Computed values

| crystal | system | functional | remark | κ_lat(300 K) at a defect concentration of 1×10¹⁷ cm⁻³ [W m-1 K-1] | κ_L at room temperature with 1 × 10¹⁸ defects/cm³ [W m-1 K-1] | lattice thermal conductivity at room temperature for a defect concentration of 1 × 10¹⁹ cm⁻³ [W m-1 K-1] | lattice thermal conductivity (LTC) with 1 × 10^20 defects/cm^3 at room temperature [W m-1 K-1] |
|---|---|---|---|---|---|---|---|
| 4H-silicon carbide | point defect Ni_{C}, 4H polytype, quasi-cubic (k) C site, charge +2, Ni relaxed off the site, like an interstitial beside a vacancy, no free-carrier scattering, averaged over directions | PBEsol (partly with r2SCAN force constants) + T-matrix and Boltzmann transport | the same calculation in r2SCAN missed its lab check on dopants that give free carriers; the defect's scattering is probably a little low; from a small supercell, whose images affect the defect strongly | 422 | 395 | 282 | 126 |